[r2SCAN on r2SCAN+rVV10 geometries] bare (100)-oriented germanium surface with asymmetric dimers in a primitive (2×2) pattern, C atom (in CH3; bonded to 3 H, and to Ge of the surface) of reacted Pt(MeCp)Me3 (split into C8H13Pt (on Ge) and CH3 (on Ge)), adsorbed at an areal density of 0.78/nm² (remark: other products may be lower): Bader charge of C (ground state) = -0.35 e, Bader charge of C (with the core hole, counting its charge) = -1.21 e, adsorbate's gain of Bader electrons with the core hole (which overstates the charge transfer) = 0.41
[r2SCAN+rVV10] amorphous HfAl2O5, one Ar atom, at one cell's bottleneck, in a ring of 4 Al, 1 Hf and 5 O atoms, centred 1.89 Å from the nearest atom of the undisturbed glass, closest contact Ar to Al 2.35 Å (remark: not checked against measurements; a learned potential made the glass; bonds of the glass change; one of the path's saddles is unconfirmed, so the barrier may be too low): barrier to permeation (highest point of the easiest path through the glass, relative to the free gas) = 4.91 eV, barrier to diffusion (highest point of the easiest path through the glass, relative to the lowest site) = 3.84 eV, zero-point correction to the barrier to permeation = 0.04 eV
[harmonic transition-state theory on rev-vdW-DF2] reaction AlH3(N(CH3)3)* → AlH3* + N(CH3)3* on Al-terminated RuAl(100) precovered with 3.1 (Cp) per nm², periodic surface cell of 1.61 square nanometres (remark: this method missed its lab check on clean surfaces' barriers; no saddle, and the path may rise further; may be too fast, as any rise to the separated fragments isn't counted): log10 of the forward rate constant in s⁻¹ (200 °C) = 6.4, log10 of the forward rate constant in s⁻¹ (300 °C) = 7.8, log10 of the forward rate constant in s⁻¹ (400 °C) = 8.8, log10 of the reaction probability per collision from the gas (300 °C, if the layer doesn't block it) = -1.2
[r2SCAN] an extra B atom in amorphous TiSi, in one cell, at the most stable site, with nearby atoms Si 2.06, Si 2.08, Ti 2.19, Ti 2.26, Ti 2.27, Ti 2.37, Ti 2.38 Å away (remark: a learned potential made the glass): Bader charge of B = -1.92 e, rough partial volume of B = 4.3 Å³, largest displacement of a host atom (one of Ti) = 0.33 Å
[rev-vdW-DF2] sublimation Ag3(C5HF6N2)3(s) → Ag3(C5HF6N2)3(g) (C5HF6N2 has SMILES FC(F)(F)c1cc(C(F)(F)F)[n-]n1), molecular solid with P-1 symmetry, 2-formula-unit primitive cell, idealized ordered version of a disordered crystal (remark: this method missed its lab check on differences between like compounds; probably too high, as the crystal has no thermal expansion or disorder; a very soft mode may overstate the entropy and pressure): sublimation entropy at 298 K and 1 bar = 326 J/(mol K)
[r2SCAN] C [Fd-3m], substitutional Li atom, net magnetization 2 μB (q = -1), 1 μB (q = -2) (remark: the carrier changes its orbital on the way; from an extrapolated curve; such barriers missed their lab check, and real ones can be far lower): classical capture barrier from the configuration-coordinate curves (electron capture at charge -1) = 1.95 eV
[r2SCAN+rVV10] AlEt3 adsorbed on bare Pd(111), coverage 0.95 per nm², reacted: split into AlC2H5 (on Pd) and 2 × C2H5 (on Pd), 2 Al-C bonds opened (remark: this method missed its lab check; counts from the monomer, though the vapour can be largely dimers; other products may be lower): reactive adsorption energy from the gas (negative if exothermic) = -3.58 eV
[ωB97X-D3(BJ)] transition state of the gas-phase ligand exchange Ru(CH3)Cp(CO)2 + GeH4 → RuHCp(CO)2 + GeH3CH3, step 2 of 2 on the singlet surface: magnitude of the imaginary frequency = 61 cm-1, Ru-Ge distance (additional bond between the two reactants) = 2.54 Å, Ru-Ge Mayer bond order (additional bond between the two reactants) = 0.52, total Hirshfeld charge on the first reactant's atoms = -0.02 e
[HSE06] an O vacancy near the interface of amorphous SiO2 on β-Ga2O3(-201), 0.4 Å into the amorphous SiO2 from interface 1, total charge +1, reaction: H in the O vacancy → the vacancy + H on a nearby anion (remark: one path at one site in one model; an end point may not be fully relaxed; the path dips below its start; the products have a lower arrangement; not checked against measurements): reaction energy (final less initial state) = 2.47 eV
[HSE06-D3(BJ)//r2SCAN+rVV10] a-SiO2 with an areal fluorine density of 4.1×10¹⁴ cm⁻², etch step (*O)2SiF2 + Cl2(g) → (*O)SiClF2 + *OCl (Cl2 breaking the Si-O back bond), one Si at the site coordinated before the step to F at 1.56 and 1.58 Å and O at 1.60 and 1.61 Å, 1.45 nm² simulation cell (remark: r2SCAN+rVV10 missed its lab check on barriers; a lower path may exist; one patch of a glass that a learned potential made; one site of one small amorphous model; the surface is metastable, as it has a lower form): activation barrier (from the adsorbed state) = 3.17 eV, transition-state energy (relative to the separated reactants) = 2.78 eV, reverse barrier = 1.45 eV, overall barrier (largest rise from any state to a later one) = 3.17 eV
[HSE06] wurtzite AlN [P63mc], Ca on Al's site next to Zr on Al's site, charge +1, spin 1/2, about C1 symmetry, nucleus: Al with 4 N at 1.86 to 1.94 Å, 1.94 Å from the atom with the most spin: quadrupole coupling eQVzz/h of ²⁷Al = 9.66 MHz, field-gradient asymmetry η = 0.39, net spin on the atom (in its Voronoi cell) = -0.001 electrons, net s spin on the atom (in its PAW sphere) = -0.002 electrons, net p spin on the atom (in its PAW sphere) = -0.005 electrons, net d spin on the atom (in its PAW sphere) = 0.003 electrons
[r2SCAN on HSE06 geometries] zinc-blende GaP [F-43m], Pt on Ga's site, charge +1, spin 1, about Cs symmetry, nucleus: P with 1 Pt at 2.34 Å and 3 Ga at 2.38 to 2.39 Å, 2.34 Å from the atom with the most spin (remark: the ground state is unsure): net spin on the atom (in its Voronoi cell) = 0.269 electrons
[r2SCAN] GaN [P63mc], Ge on Ga's site at the perfect basal screw dislocation, Burgers vector 1/3⟨11-20⟩, line along ⟨11-20⟩, core structure: shuffle set, in the middle of a six-membered ring, one defect per 12.7 Å of line: distance from Ge to its nearest atom (in the bulk, charge +1) = 1.88 Å, Löwdin charge of Ge (in the bulk, charge +1) = 1.26 e
[r2SCAN] monoclinic HfO2 [P21/c], La-H pair (La(Hf)–H(i)), ground-state configuration in each charge state (remark: one charge would lose its carrier to a band; not checked against measurements): transition level above valence band (+1/0) = -0.06 eV, pressure coefficient of the transition level's height above the valence band (+1/0) = 4 meV/GPa, pressure coefficient of the transition level's depth below the conduction band (+1/0) = 2 meV/GPa
[RPBE//r2SCAN+rVV10] hydroxylated β-Ga2O3(010) slab with a terminal OH density of 5.8 nm⁻² and a bridging OH density of 5.8 nm⁻², etch step *Ga + *OH + HI(g) → *Ga-I + H2O(g) (HI turning OH into H2O), lateral cell size: 1.37 nm² (remark: not checked against measurements; a barrierless path may exist; a better way to the gas may need less; a higher saddle may lie on the way; the saddle covers only a later part of the step): overall barrier (largest rise from any state to a later one, desorption included) = 0.57 eV
[HSE06 ΔSCF on r2SCAN geometries] ZB InP, Be-S pair (Be(In)–S(P)), charge 0, atom: S with 1 Be at 2.36 Å and 3 In at 2.64 Å, part of the defect (remark: such values missed their lab check, which had only other elements; one k-point can split like atoms by about 0.3 eV): core-level S 2p binding-energy shift (relative to S on P's site at charge +1) = -0.31 eV
[DLPNO-CCSD(T)/CBS//B3LYP-D4 plus ωB97M-V/SMD solvation] Si-H bond cleavage of cluster Si(CH3)3-H (H-rich SiC or SiCO model) by HF2⁻(aq), microsolvated by 3 additional H2O, c(etchant) = 1 mol/L, direct path without an adduct (remark: this method missed its lab check; the change with temperature is unreliable): log10 of the Eyring rate per bond in s⁻¹ (80 °C, 1 mol/L of etchant) = -3.6
[PBEsol] PbTiO3 crystallized in a perovskite lattice, P1 phase, (111) thin film with -2% in-plane biaxial strain, axes a_pc ≤ b_pc ≤ c_pc (remark: not checked against measurements; functionals give different space groups): lattice constant a = 3.895 Å, lattice constant b = 3.953 Å, lattice constant c = 3.971 Å, volume per formula unit = 61.11 Å³, mean bond angle at the anions that join octahedra = 168.0 degrees, largest deviation of a cell angle from 90° = 1.5 degrees
[r2SCAN] C on O's site with added H near the interface of amorphous HfO2 on amorphous In2O3, 6.4 Å into the amorphous In2O3 from interface 1 (remark: one site in one model; includes a wider rearrangement of the stack; an unsure charge correction; its depth differs with its charge; not checked against measurements): passivation reaction energy (negative if exothermic) exchanging atoms with H2 molecules (Fermi level at mid-gap of amorphous In2O3) = -1.91 eV
[r2SCAN+rVV10] amorphous Si3N4 with 4.3 F and 4.3 NH per nm², etch step ClF3(g) → ClF2 (on a further N) + F (on the site's own Si), with none of the surface's bonds parted (the first reaction of ClF3 near the Si-N back bond of (*N)SiF3; once the site has reacted with 2 HF), at a site with one Si that starts bonded to F at 1.57, F at 1.58, F at 1.58 and N at 1.67 Å, 1.16 nm² cell (remark: its edge-sharing tetrahedra may be unusually reactive; one patch of a glass that a learned potential made; one site of one small amorphous model; the product is barely a minimum; the surface is metastable, as it has a lower form): change in the cell's outward dipole (with the products adsorbed, from the surface before the step) = -0.62 e Å
[HSE06] monoclinic ZrO2, Cl-La pair (Cl(O)–La(Zr)), charge +1, spin 1/2, on the O site with 3 Zr at a mean 2.09 Å, about C1 symmetry, nucleus: O with 3 Zr at 2.22 to 2.32 Å and 1 Cl at 2.35 Å, with the most spin (remark: this charge is never the stable one): isotropic ¹⁷O hyperfine coupling a = -51.0 MHz, axial ¹⁷O hyperfine coupling b (A∥ = a + 2b) = -118 MHz, quadrupole coupling eQVzz/h of ¹⁷O = -12.7 MHz, field-gradient asymmetry η = 0.19, net spin on the atom (in its Voronoi cell) = 0.762 electrons, net s spin on the atom (in its PAW sphere) = 0.012 electrons
[r2SCAN+rVV10//rev-vdW-DF2] Si3H8(ads) → SiH3SiHSiH3(ads) + H(ads) on Si-terminated NiSi2(111), CO-precovered at 7.8 nm⁻², periodic surface cell of 1.15 square nanometres (remark: the same calculation in rev-vdW-DF2 missed its lab check on clean surfaces' barriers; the layer has a lower arrangement that the search missed; counts from the reactant's rearranged layer; the top may be too high, as its layer is in a higher form than the reactant's; the layer is metastable): energy of the transition state relative to the gas-phase reactant = 0.32 eV, energy of the transition state less that on the clean surface, both relative to the gas = 0.31 eV
[r2SCAN+rVV10] slab model of the monoclinic Hf0.5Zr0.5O2 (-111) surface (P21/c, free-standing, 6 cation layers), Hf and Zr in alternate planes, with 2 H2O taken up on each face, doped with 1 La for Hf and 1 interstitial H per 44 Å² cell, dopants in the second cation layer at the face with the higher vacuum level before doping (remark: not checked against measurements): mean effective coordination number of La = 6.7, mean bond length of La = 2.353 Å, mean Bader charge of La = 2.16 e, shortest distance from La to H = 3.21 Å, mean change in the bond vectors far from the dopants = 0.02 Å
[PBEsol] Al2La [Fd-3m], randomly distributed Al_La substitutional defects, 18% of La sites, equivalent to 5.9 per 100 total lattice sites: root-mean-square displacement of the atoms from their lattice sites = 0.16 Å, largest principal strain against the perfect crystal at equal volume (in any cell, uncertain by up to 2 points) = 0.9 %
[PBE0-D3(BJ)/SMD//B3LYP-D4 with no outer waters] the aqueous equilibrium [WO(OH)3(H2O)2] + C2H2O4 ⇌ [WO(C2O4)(OH)(H2O)2] + 2 H2O, ligand, in any protonation state: oxalate (remark: not checked against measurements, and ωB97M-V/SMD's mean absolute error on binding constants is 9.3 log units): log10 of the equilibrium constant at 25 °C = 10.1
[r2SCAN] one Cl atom replacing one O atom in amorphous In-Ga-Zn oxide (In:Ga:Zn atomic ratio 1:4:1), mean over sites, E_F = E_CBM, vs. ½Cl2 and ½O2 (remark: a learned potential made the glass; not checked against measurements): formation energy (charge +1) = 2.00 eV
[PBEsol on r2SCAN geometries] Nb4N3 [I4/mmm], vacancy-assisted Sc migration, replacing niobium, with a niobium-site vacancy as its partner (remark: the same calculation in r2SCAN missed its lab check): activation energy of diffusion at a fixed vacancy concentration = 3.71 eV
[RPBE] Y at the coincidence boundary between Cu (111) and Ru (0001), 0.72 nm² of interface per solute atom, supercell with 13:12 surface cells, rotation angle 16.1°, in-plane strains in Ru of -2.7% and -2.7% (remark: not checked against measurements; an idealized interface, with no sites tried inside the Ru): segregation energy from a substitutional site in bulk Cu (negative if bound) (most stable site) = -0.81 eV
[optB88-vdW//rev-vdW-DF2] CH3 on CO-precovered Mo(110) (7.1 CO/nm²), periodic surface cell of 1.12 square nanometres (remark: the same calculation in rev-vdW-DF2 missed its lab check on clean surfaces): adsorption energy (negative if bound) = -2.43 eV, change in adsorption energy from the clean surface (positive if weaker) = 0.15 eV
[r2SCAN] a-InGaZnO (In:Ga:Zn = 2:1:3), O atom (bonded to 1 In and 3 Zn at 1.93 to 2.11 Å), sample 3, generated by quenching, no defect introduced (remark: such values missed their lab check; a learned potential made the glass): quadrupole coupling C_Q of ¹⁷O = 2.23 MHz, field-gradient asymmetry η = 0.64
[r2SCAN] Co at the coincidence boundary between Ir (111) and Ti (0001), 1.02 nm² of interface per solute atom, supercell with 16:13 surface cells, rotation angle 13.9°, in-plane strains in Ti of 2.7% and 2.7% (remark: not checked against measurements; an idealized interface, with no sites tried inside the Ti; the interface's composition is only metastable; a lower structure may exist): segregation energy from a substitutional site in bulk Ir (negative if bound) (most stable site) = -0.13 eV
[RPBE//rev-vdW-DF2] Al(CH3)2Cl adsorbed on Al/Rh-terminated RhAl(110) precovered with 3.0 PF3 per nm², 1.01 nm² cell (remark: the same calculation in rev-vdW-DF2 missed its lab check on clean surfaces): adsorption energy (negative if bound) = 0.24 eV, change in adsorption energy from the clean surface (positive if weaker) = 0.80 eV